{"formula": "Li2GaAlS4", "sg": "I-4", "xc": "r²SCAN", "splitting of the top two valence bands [eV]": 0.11}
{"formula": "C5HBrClN3S", "sg": "P21/c", "xc": "r2SCAN+rVV10", "splitting of the top two valence bands [eV]": 0.00}